{"compound": "CuZn15", "space_group": "P-6m2", "system": "Ga substituting for Zn (site 1 of 5), 1 in 45", "method": "r²SCAN", "remark": "doubtful", "energy of substitution [eV]": 0.4}
{"compound": "indium(III) antimonide-IV", "space_group": "#63", "system": "W_In (site 1 of 2), substitution level 1/12", "method": "PBEsol", "energy of substitution [eV]": 2.3}